We ran SevenNet-l3i5 (machine-learned potential) on ordered Ta0.25Nb0.75CoP (space group #6) and found that its transverse acoustic velocity vT in polycrystalline form is 3.046 km s⁻¹ and its θD from the mean sound velocity is 434.8 K.